Simulation summary

According to the study of adsorption in HSE06 (starting from r2SCAN's structures), a (100)-oriented rock-salt TiN surface (Fm-3m, #225) has a HSE06 ΔE_ads(H) of 0.13 eV. At the r2SCAN, initial state alone level, Mo3Gd2O12 (C2/c, #15) (element: O) shows a mean initial-state E_B(O 1s) of 526.61 eV and a range of initial-state O 1s binding energies across sites of 0.45 eV. At the DFT (r2SCAN) level, a (100)-oriented ordered Hf0.25Zr0.75C surface (Pm-3m, #221) shows a r²SCAN adsorption energy of H of -0.62 eV. At the DFT (r2SCAN) level, a (010)-oriented SnNbTi2 surface (Cmcm, #63) shows a surface energy per unit area of 1.74 J/m^2.